Calculated properties

Formula  Space group  Theory  Result
SrCo2In9  P6/mmm, no. 191  r²SCAN  σ_abs/V for a small spherical nanoparticle in water at λ = 400–700 nm 9.7 μm²/μm³; σ_abs/V for a small spherical nanoparticle in water at λ = 700–1350 nm 2.9 μm²/μm³
PtGeS4  C2/m, no. 12  r2SCAN+rVV10  Bader partial charge averaged over Pt sites 0.55 e; Bader partial charge averaged over Ge sites 1.40 e; Bader partial charge averaged over S sites -0.49 e
C12H8MoN2O4Zn  P2_1/m, no. 11  r2SCAN+rVV10 shifted to the HSE06 gap  energy at which direct absorption first reaches 1 per micrometre 3.57 eV; calculated onset–gap separation (E_onset − E_gap) 0.09 eV; energy at which direct absorption first reaches 10 per micrometre 3.74 eV; absorption coefficient at 589 nm from direct transitions 0.00 per μm; ideal solar cell efficiency η (thickness L = 0.5 μm, direct absorption) 1.0 %
C14H8Cl4N2OS  P-1, no. 2  r2SCAN+rVV10 shifted to the HSE06 gap  energy at which direct absorption first reaches 1 per micrometre 3.90 eV; calculated onset–gap separation (E_onset − E_gap) 0.10 eV; energy at which direct absorption first reaches 10 per micrometre 3.96 eV; absorption coefficient at 589 nm from direct transitions 0.00 per μm; ideal solar cell efficiency η (thickness L = 0.5 μm, direct absorption) 0.1 %
SrCoRhAs2  I-4m2, no. 119  r2SCAN+SOC  m_orb(Co) for M ∥ c 0.047 μ_B; μ_orb of Co (spins ∥ [110]) 0.061 μ_B
C22H28Br2N4O2PdS2  P-1, no. 2  r2SCAN+rVV10  VB1–VB2 splitting 0.05 eV
Sc5MoN6  C2/m  r²SCAN  formation energy -1.90 eV atom⁻¹
LaMn4Sb12  Im-3, no. 204  r²SCAN  formation energy -0.21 eV atom⁻¹
Y4Bi2N  I4/mmm, no. 139  r2SCAN+rVV10  spontaneous magnetization 0.097 T; spin polarisation at the Fermi level -29 %
C12H20N2O5  P-1, no. 2  r2SCAN+rVV10 shifted to the HSE06 gap  static refractive index n(0) 1.82; high-frequency dielectric constant 3.33; real refractive index (589 nm) 2.00; optical birefringence (λ → ∞) 0.579; birefringence at 589 nm 0.872; energy at which direct absorption first reaches 1 per micrometre 2.39 eV
K2Cu3FeF12  P-1, no. 2  HSE06  highest Fe on-site moment magnitude within atom-centered spheres 4.03 μ_B; highest Cu on-site moment magnitude within atom-centered spheres 1.24 μ_B; highest F on-site moment magnitude within atom-centered spheres 0.14 μ_B
Ca2Co3Ir2B4  Fmmm, no. 69  r²SCAN  cobalt 3d occupation number per atom 7.9; occupied Co 3d band centre relative to EF -1.85 eV; iridium 5d occupation number per atom 8.0; occupied Ir 5d band centre relative to EF -3.25 eV; boron 2p occupation number per atom 2.7; occupied B 2p band centre relative to EF -3.63 eV